Computed values

Within one-shot HSE06 on r2SCAN+rVV10 orbitals and geometries, a substrate-free Hf0.5Zr0.5O2 film 6 cation layers thick, cut parallel to the (-111) plane of the monoclinic P21/c crystal (Hf and Zr in alternate planes, bare, doped with 1 Ge for Hf per 44 Å² cell, dopants in the outermost cation layer) (remark: not checked against measurements) is found to have a solution energy (taking up rutile GeO2 and giving off monoclinic HfO2) of 0.651 eV per Ge.